C20H16Cl4 [P-1]
functional: r2SCAN+rVV10
mean electron effective mass: 7.50 electron masses

magnesium aluminate (MgAl$_{2}$O$_{4}$) [Cm]
functional: DFT-r2SCAN
mean electron effective mass: 0.44 electron masses

PuFrSbO$_{6}$ [C2/m]
functional: DFT-r2SCAN
mean electron effective mass: 1.50 electron masses

NbNaO$_{2}$F$_{2}$ [P2$_{1}$/c]
functional: DFT-r2SCAN
mean electron effective mass: 2.70 electron masses